At the r2SCAN molecular dynamics level, the recoil ejection of O from the surface of fluorinated bixbyite In2O3(111), with 10.1 F per nm² (single trajectory, O bonded to 4 In atoms of the slab and 2.36 Å lower than the highest atom, given 8.522 eV of kinetic energy along the outward normal, 1.78 nm² supercell, T = 0 K) shows a kinetic energy of the oxygen atom's motion normal to the surface at 5.37 fs into the trajectory of 8.00 eV, a kinetic energy of the oxygen atom's motion normal to the surface at 11.05 fs into the trajectory of 6.67 eV, a kinetic energy of the oxygen atom's motion normal to the surface at 16.34 fs into the trajectory of 4.90 eV, a kinetic energy of the oxygen atom's motion normal to the surface at 24.33 fs into the trajectory of 2.53 eV, a kinetic energy of the oxygen atom's motion normal to the surface at 35.29 fs into the trajectory of 1.49 eV and a kinetic energy of the oxygen atom's motion normal to the surface at 49.17 fs into the trajectory of 0.87 eV. According to r2SCAN molecular dynamics, the recoil ejection of O from the surface of initially bare Ru(0001), then modified (added O: 5.3 per nm²) (kick along the outward normal to the O atom, which has 3 O-Ru bonds to the surface and is outermost, 0.76 nm² cell at 0 K, one trajectory after a recoil of 5.67 eV) has a kinetic energy of the oxygen atom's motion normal to the surface at 6.82 fs into the trajectory of 4.12 eV, a kinetic energy of the oxygen atom's motion normal to the surface at 15.82 fs into the trajectory of 1.85 eV, a kinetic energy of the oxygen atom's motion normal to the surface at 29.09 fs into the trajectory of 0.93 eV, a kinetic energy of the oxygen atom's motion normal to the surface at 43.62 fs into the trajectory of 0.59 eV and a kinetic energy of the oxygen atom's motion normal to the surface at 64.62 fs into the trajectory of 0.40 eV.